Cu (space group Fm-3m), solute Si on the (111) surface, unreconstructed, with the B step (close-packed, with a triangular microfacet), on the vicinal (332) surface with terraces 11.7 Å wide, one Si per 7.6 Å of step
functional: DFT-PBEsol
remark: not checked against measurements; sensitive to the k-mesh; the binding is too near zero to tell its sign
E_terrace − E_step (total energies at the most stable site of each kind, positive if the step is preferred): 0.04 eV
change in step energy per unit length on moving Si from the terrace to the step: -5 meV/Å
dilute-limit Boltzmann estimate of log10(best step site occupancy/best terrace site occupancy) at 25 °C: 0.7
dilute-limit Boltzmann estimate of log10(best step site occupancy/best terrace site occupancy) at 200 °C: 0.4
dilute-limit Boltzmann estimate of log10(best step site occupancy/best terrace site occupancy) at 400 °C: 0.3

ruthenium (space group P63/mmc), gold as a solute on the (0001) face, unreconstructed, with the A step (close-packed, with a square microfacet), on the vicinal (01-19) surface with terraces 10.5 Å wide on average, between A and B steps in turn, one Au per 8.1 Å of step
functional: DFT-PBEsol
remark: not checked against measurements
E_terrace − E_step (total energies at the most stable site of each kind, positive if the step is preferred): 0.32 eV
change in step energy per unit length on moving Au from the terrace to the step: -39 meV/Å
dilute-limit Boltzmann estimate of log10(best step site occupancy/best terrace site occupancy) at 25 °C: 5.3
dilute-limit Boltzmann estimate of log10(best step site occupancy/best terrace site occupancy) at 200 °C: 3.4
dilute-limit Boltzmann estimate of log10(best step site occupancy/best terrace site occupancy) at 400 °C: 2.4

molybdenum (space group Im-3m), aluminum as a solute on the (110) face, unreconstructed, with the step along [1-11], on the vicinal (5 4 -1) surface with terraces 11.5 Å wide, one Al per 8.1 Å of step
functional: r2SCAN+rVV10 on rescaled PBEsol geometries
remark: not checked against measurements
E_terrace − E_step (total energies at the most stable site of each kind, positive if the step is preferred): 0.10 eV
change in step energy per unit length on moving Al from the terrace to the step: -12 meV/Å
dilute-limit Boltzmann estimate of log10(best step site occupancy/best terrace site occupancy) at 25 °C: 1.7
dilute-limit Boltzmann estimate of log10(best step site occupancy/best terrace site occupancy) at 200 °C: 1.1
dilute-limit Boltzmann estimate of log10(best step site occupancy/best terrace site occupancy) at 400 °C: 0.8

nickel (space group Fm-3m), silver as a solute on the (111) face, unreconstructed, with the B step (close-packed, with a triangular microfacet), on the vicinal (332) surface with terraces 11.3 Å wide, one Ag per 7.3 Å of step
functional: r2SCAN+rVV10 on rescaled PBEsol geometries
remark: not checked against measurements
E_terrace − E_step (total energies at the most stable site of each kind, positive if the step is preferred): 0.41 eV
change in step energy per unit length on moving Ag from the terrace to the step: -56 meV/Å
dilute-limit Boltzmann estimate of log10(best step site occupancy/best terrace site occupancy) at 25 °C: 7.0
dilute-limit Boltzmann estimate of log10(best step site occupancy/best terrace site occupancy) at 200 °C: 4.4
dilute-limit Boltzmann estimate of log10(best step site occupancy/best terrace site occupancy) at 400 °C: 3.1